harmonic transition-state theory on r2SCAN+rVV10//rev-vdW-DF2 predicts that CH2C(O)CHCC(CC)CC* → CH2C(O)CHCC(C)CC* + C* on Ru(10-11) (remark: the same calculation in rev-vdW-DF2 missed its lab check on barriers) has a lg(k_fwd/s⁻¹) at 200 °C of 2.2, a lg(k_fwd/s⁻¹) at 300 °C of 4.1, a lg(k_fwd/s⁻¹) at 400 °C of 5.4 and a log10 of the reverse rate coefficient in s⁻¹ per surface site at 300 °C, for unit coverages of the reacting species of -3.3.